Computed values

Task: estimate the DFT-HSE06 result for F on N's site in Si2CN4 (Aea2) (on the 8b site with 1 C neighbours at a mean 1.21 Å).
Answer: nearest-neighbour F–Si distance, charge state 0 1.57 Å and Δr(F) from the lattice site, q = 0 0.34 Å